{"formula": "rock salt cesium hydride", "sg": "Fm3̄m, cubic", "xc": "HSE06@PBE", "calculated largest gap near EF [eV]": 3.169, "calculated energy separation between the highest filled and lowest empty states [eV]": 3.169, "expt.": "band gap = 4.4 eV (at zero pressure)"}
{"formula": "Pb3S2Se", "sg": "I4/mmm", "case": "(110) surface, 11.9 Å film", "xc": "PBEsol", "calculated minimum direct band gap [eV]": 0.998}
{"formula": "AlGa₂P₃", "sg": "I4̄m2, tetragonal", "case": "neutral Oᵢ center, 30-atom supercell, elemental reference states", "xc": "SevenNet-0 (machine-learned potential)", "formation energy E_f [eV]": -1.4}
{"formula": "PtIrGeSi", "sg": "Pmn21", "case": "(100) surface, 7.2 Å film", "xc": "PBE", "remark": "doubtful: it includes the strain energy of another functional's geometry", "surface energy σ [J/m^2]": 1.7}
{"formula": "Al₂GaAs₃", "sg": "I4̄m2, tetragonal", "case": "(100) slab, 4.1 Å slab", "xc": "revPBE", "remark": "doubtful: it includes the strain energy of another functional's geometry", "surface energy σ [J/m^2]": 0.5}
{"formula": "AgCsF₃", "sg": "I4/mcm, tetragonal", "xc": "r2SCAN", "near-Fermi-level density of states (DOS, window half-width ≈ 0.2 eV) [states/eV per atom]": 0.226}
{"formula": "A15 Mo3Ga", "sg": "Pm-3n", "case": "neutral Ga-on-Mo antisite, 32-atom cell, Ga-rich", "xc": "WC", "remark": "doubtful: it includes the strain energy of another functional's geometry", "formation energy E_f [eV]": 1.1}
{"formula": "CuCa₂O₂Br₂", "case": "neutral V_Ca center in a sheet, 28 atoms per supercell", "xc": "PBE+D4", "remark": "doubtful", "near-Fermi-level density of states (DOS, window half-width ≈ 0.4 eV) [states/eV per atom]": 0.247}
{"formula": "zinc silicon nitride (ZnSiN₂)", "sg": "R3m, rhombohedral", "case": "(112̄0) slab, 6.2 Å slab", "xc": "PBE", "average nearest-neighbor distance ⟨dNN⟩ [Å]": 1.759, "film thickness measured between the outermost atomic centers [Å]": 5.323, "shortest interatomic contact [Å]": 1.646}
{"formula": "NbTaLi₂O₆", "sg": "R3, rhombohedral", "case": "neutral V_Nb center, 40 atoms per supercell", "xc": "AM05", "M_tot per cell [μB]": 5, "maximum local spin moment [μB]": 0.943}
{"formula": "WTaN₂", "sg": "P6̄m2, hexagonal", "case": "(112̄0) slab, 5.8 Å slab", "xc": "PBE", "average nearest-neighbor distance ⟨dNN⟩ [Å]": 2.099, "film thickness measured between the outermost atomic centers [Å]": 4.227, "shortest interatomic contact [Å]": 2.044}
{"formula": "ZnNi", "case": "(110) slab, approx. thickness 8 Å, Hg instead of the outermost Zn", "xc": "PBEsol", "near-Fermi-level density of states (DOS, window half-width ≈ 0.2 eV) [states/eV per atom]": 0.587}
{"formula": "cesium monosilicide (CsSi)", "sg": "Cmcm, orthorhombic", "case": "neutral Bᵢ center, 36 atoms per supercell", "xc": "optB88-vdW", "remark": "doubtful", "near-Fermi-level density of states (DOS, window half-width ≈ 0.4 eV) [states/eV per atom]": 0.441}
{"formula": "Na₄O₁₂IBr₃", "sg": "R3, rhombohedral", "xc": "PBE", "remark": "doubtful: it includes the strain energy of another functional's geometry", "ΔH_mix relative to NaO₃Br (P213) and NaO₃I (P213) [meV/atom]": 3.039}
{"formula": "WNbS₂Se₂", "case": "As_Se center (next to 2 Nb and 1 W) in a sheet, +1.6% in-plane biaxial strain, 12.5% As doping", "xc": "PBE", "remark": "doubtful", "vacuum work function [eV]": 5.5}
{"formula": "LuCaNa₃Se₄", "sg": "P4̄3m, cubic", "case": "neutral Na_Ca center, 36-atom supercell, elemental reference states", "xc": "PBEsol", "formation energy E_f [eV]": 2.0}
{"formula": "Sn₄Ni₃Co₃TeS₃", "sg": "Cm, monoclinic", "xc": "PBEsol", "near-Fermi-level density of states (DOS, window half-width ≈ 0.4 eV) [states/eV per atom]": 0.658}
{"formula": "Zn₇MgCd₂Te₁₀", "sg": "Pm, monoclinic", "xc": "SevenNet-l3i5 (machine-learned potential)", "heat of formation [eV per atom]": -0.5}
{"formula": "PtPdGeSi", "sg": "Pmn21", "case": "(100) surface, 3.6 Å film", "xc": "LDA", "remark": "doubtful: it includes the strain energy of another functional's geometry", "surface energy σ [J/m^2]": 1.3}
{"formula": "Ni₃Pd₃FeV", "sg": "P4̄m2, tetragonal", "xc": "PBEsol", "volume per atom [Å^3/atom]": 12}
{"formula": "ordered Hf₀.₆Zr₀.₄S₂", "sg": "C2/m, monoclinic", "xc": "PBE+D3(BJ)", "a-axis lattice constant [Å]": 31.28, "b-axis lattice constant [Å]": 3.614, "lattice parameter c [Å]": 5.739, "D_calc [g/cm^3]": 5.317, "average nearest-neighbor distance ⟨dNN⟩ [Å]": 2.538, "β (conventional cell) [°]": 90.02}
{"formula": "B₄PN₃", "sg": "Pm3̄m, cubic", "xc": "PBE", "volume per atom [Å^3/atom]": 7}
{"formula": "lithium chloride (LiCl)", "sg": "Immm, orthorhombic", "case": "neutral Xeᵢ center, -2% biaxial strain in the (110) plane, 32-atom supercell", "xc": "PBEsol", "maximum atomic displacement in the host lattice [Å]": 2.248}
{"formula": "Lu₈Te", "sg": "P6̄2m, hexagonal", "case": "W_Lu center (13-fold site), substitution level 1/24", "xc": "r2SCAN", "near-Fermi-level density of states (DOS, window half-width ≈ 0.4 eV) [states/eV per atom]": 0.854}